Calculated properties

| formula | space group | case | method | remark | result |
|---|---|---|---|---|---|
| amorphous oxide of In and Zn in the atomic ratio 2:1 | - | O atom (bonded to 2 In and 2 Zn; 2.78 Å from the defect) at an O vacancy holding two H (charge +2; as one H on metal and a hydroxyl; the missing O was bonded to 2 In and 2 Zn; nearest metals In at 2.0 Å, Zn at 2.1 Å, In at 2.7 Å, Zn at 3.3 Å and Zn at 3.4 Å) | r²SCAN | not checked against measurements; a learned potential made the glass; without the cell's charged background, about 0.2 eV higher per unit of positive charge; with the core hole its sign may differ | initial-state O 1s core-level shift (CLS) from the mean O binding energy in the defect-free film -0.13 eV; O 1s binding energy shift without final-state effects, relative to the same atom in the absence of the defect 0.22 eV |
| an isolated pair of neutral Ni and Tc atoms | - | lowest electronic state found, relative to the separate atoms | scalar-relativistic ωB97M-V | not checked against measurements | two-body interaction energy at 0.3 Å separation 7744.3 eV; two-body interaction energy at 0.35 Å separation 5199.7 eV; two-body interaction energy at 0.4 Å separation 3607.9 eV; two-body interaction energy at 0.45 Å separation 2569.3 eV; two-body interaction energy at 0.5 Å separation 1883.7 eV; two-body interaction energy at 0.6 Å separation 1016.9 eV |
| Ni$_3$Si | No. 221 | fluorine trapped by the nickel vacancy, F coordination: 1 Si + 2 Ni | r²SCAN | - | nearest F–Si separation 1.78 angstrom; nearest F–Ni separation 2.06 angstrom; off-centre distance of fluorine from the closest ideal nickel site (vacated) 0.96 angstrom |
| a single Ru adatom on Mo(110) with Zn in a quarter of its top layer | - | - | transition-state theory on PBEsol with r²SCAN+rVV10's prefactor | not checked against measurements; the added element's arrangement is assumed; the prefactor is assumed, and may be tenfold off | k$_{ex}$ per path, adatom ↔ surface atom (T = 25 °C) 0.00074 s⁻¹; k$_{ex}$ per path, adatom ↔ surface atom (T = 100 °C) 0.91 s⁻¹; k$_{ex}$ per path, adatom ↔ surface atom (T = 250 °C) 3000 s⁻¹; k$_{ex}$ per path, adatom ↔ surface atom (T = 400 °C) 270000 s⁻¹ |